Calculated properties

crystal  symmetry  theory  result
MgIrAl2  P4_2/mnm  HSE06  net spin moment 0.0 Bohr magnetons per atom
KNbS2  P-6m2  r2SCAN+rVV10  K0 80 GPa
ordered GeSe0.75S0.25  R3m  r2SCAN+rVV10  formation energy per atom -0.2 eV/atom
Sb2SiO5  Cmc2_1  r2SCAN  formation energy per atom -2.0 eV/atom